Calculated properties

| Formula | Space group | Case | Functional | Remark | Magnetization M [μB/atom] | measured |
|---|---|---|---|---|---|---|
| Bi3FeMn2O9 | C2/m | - | PBE+U | - | 0.87 | - |
| elemental iron (Fe) | Im-3m | -1.6% biaxial strain in the (001) plane | r2SCAN | - | 2.33 | unstrained Fe (Im-3m): saturation moment per atom 2.216 μB (near 0 K) |
| Co4NiY | P-6m2 | +4.5% shear strain between [11-20] and [0001] | PBE | - | 0.98 | - |
| CsCl-type CoFe | - | - | PBE | - | 2.22 | saturation moment per atom 2.42 μB (ordered alloy) |
| BaFe2HfO6 | P4/mmm | - | PW91 | - | 0.50 | - |
| Mn3OPt | P-4m2 | +1.6% uniaxial strain along [110] | PBEsol | doubtful: the cells may differ in a second way, such as a distortion that only some of them made, so their differences needn't come from the stated change | 0.05 | - |
| Co5FeMnPt | Pmmm | +2% uniaxial strain along [010], other dimensions held | PBE | - | 1.79 | - |
| AgF4Fe | Cmmm | -0.5% uniaxial strain along [100] | PBE+U | - | 0.00 | - |
| B2 AuMn | Pm-3m | +1.5% biaxial strain in the (111) plane | WC | - | 0.00 | - |
| Al3CuIn2O8 | Cm | +1.6% biaxial strain in the (001) plane | LDA | - | 0.00 | - |
| ordered MnS0.5Se0.5 | P-6m2 | - | LAK | - | 0.00 | - |
| hexagonal FeSe | P63/mmc | - | SCAN | - | 1.43 | - |